Formula & Method & Ga-C distance to the leaving ligand in the reactant [Å] & Total Wiberg-Mayer bond order to the leaving ligand & Relaxed force constant of the bond that breaks [N/m] & Bader charge on the leaving ligand in the reactant [e] & Electronic dissociation energy to unrelaxed fragments [kJ/mol] \\
\hline
gas-phase reaction Ga(CH2SiMe3)Cl2 → GaCl2 + CH2SiMe3 & PBE0-D3(BJ) & 1.921 & 0.91 & 252 & -0.28 & 359 \\
gas-phase reaction GaMe2Br → GaMeBr + Me & PBE0-D3(BJ) & 1.944 & 0.89 & 242 & -0.37 & 349 \\
the gas-phase reaction GaMe(OMe)2 → Ga(OMe)2 + Me & PBE0-D3(BJ) & 1.933 & 0.90 & 251 & -0.34 & 361 \\